Computed values

Q: What does r2SCAN+rVV10 give for Li2ZnTe2 [Fdd2]?
A: The formation energy is -0.85 eV/atom.

Task: estimate the r²SCAN result for Ga₅Ni₃Ge [P3m1].
Answer: formation energy -0.31 eV/atom

Q: What does Eliashberg theory (on r2SCAN's linear response, with PBEsol's spin-orbit correction) give for InNb₅TaSb [Pmm2] (spin-orbit: if heavy)?
A: The coherence length without defects is 9 nm, the spread of the superconducting gap over the Fermi surface in r2SCAN, with any correction for spin-orbit coupling is 41 % and the product of λ and the phonons' mean square energy in r2SCAN, with any correction for spin-orbit coupling is 345 meV².

Q: What does r²SCAN give for a (20-21)-oriented surface of Hf₃ScB₈ [P6/mmm]?
A: The work function is 4.09 eV.

Task: estimate the r2SCAN+U result for MnCs₂O₂ [Ibam].
Answer: density 5.00 g/cm³ and energy above competing phases 21 meV/atom

Q: What does r²SCAN give for ScAuSr₂O₄ [Pbcn]?
A: The net magnetic moment is 0.00 μB/atom.

Q: What does r²SCAN give for Al₃CuSb₂Te₂ [P-4m2]?
A: The formation energy is -0.34 eV/atom.

Q: What does a learned potential, at 300 K with vibrations, on a structure that the potential relaxed and DFT didn't give for Al₂MnTe₄ [I-4]?
A: The volume at 300 K with vibrations by a learned potential is 31.30 Å³ per atom.

Task: estimate the r²SCAN result for SnTiF₆ [Cc].
Answer: formation energy -3.20 eV/atom

Q: What does r2SCAN+rVV10 give for TaAu₃Te₄ [P-43m]?
A: The net magnetic moment is 0.00 μB/atom.

Task: estimate the r2SCAN+DMFT at 600 K with no U on the anions and a fixed double counting result for Fe2Al3Te2 [P2/m] (double counting: fixed, bands: r2scan, kelvin: 600, wavelength: 5000).
Answer: paramagnet's gap in DMFT's optics 0.0 eV, reflectance at 5000 nm by DMFT 69 %, absorption coefficient at 5000 nm by DMFT 16.4 per μm, weight of the conductivity under 0.5 eV by DMFT, as a share of the bands' 62 %, solar absorptance of a flat surface by DMFT 67 % and daylight transmittance of a metal's 10 nm film by DMFT 53 %

Q: What does r²SCAN give for a (111)-oriented surface of BeMnB₃ [P2/m]?
A: The surface energy is 2.58 J/m2.

Q: What does r²SCAN give for Na₄F [Cmcm]?
A: The density is 1.27 g/cm³, the energy above competing phases is 57 meV/atom, the cohesive energy is 2.16 eV/atom and the states at Fermi level is 0.29 per eV per atom.

Task: estimate the r²SCAN result for orthorhombic BiB₃O₆ (spin-unpolarized).
Answer: formation energy -2.30 eV/atom

Q: What does r2SCAN+rVV10 give for InCd₂SbTe₂ [Imm2]?
A: The formation energy is -0.38 eV/atom.

Q: What does r2SCAN+rVV10 give for MgAg₂Te₂ [P-3m1]?
A: The volume is 24.8 Å³/atom.

Q: What does HSE give for BeLu₆I₁₂ [R-3]?
A: The computed band gap is 1.28 eV.

Task: estimate the r²SCAN result for AlRu₃B₂ [Pmm2].
Answer: shear modulus 154 GPa and Young's modulus 389 GPa

Task: estimate the r²SCAN result for Ru₈Zn₃Te₁₉ [Pmn2₁].
Answer: electronic permittivity 15.57

Task: estimate the HSE06+D3 result for Bi₂Te₃ [R-3m].
Answer: net magnetic moment 0.00 μB/atom

Q: What does r2SCAN+rVV10 give for Be₄GeTe₅ [P3m1]?
A: The volume is 23.4 Å³/atom.

Q: What does a learned potential, on a structure that the potential relaxed and DFT didn't give for Li₄C₃ [C2/m]?
A: The volume by a learned potential, on a structure that it relaxed and DFT didn't is 9.64 Å³ per atom, the formation energy by a learned potential, on a structure that it relaxed and DFT didn't is -0.106 eV per atom and the energy above rivals by a learned potential, on a structure that it relaxed and DFT didn't is 11 meV per atom.

Q: What does r²SCAN give for GeSi11C12 [Pm]?
A: The electronic permittivity by r2SCAN is 6.67.

Q: What does HSE give for TiGeO₄ [Cmmm]?
A: The computed least direct gap is 2.90 eV and the computed band gap with spin-orbit coupling is 2.90 eV.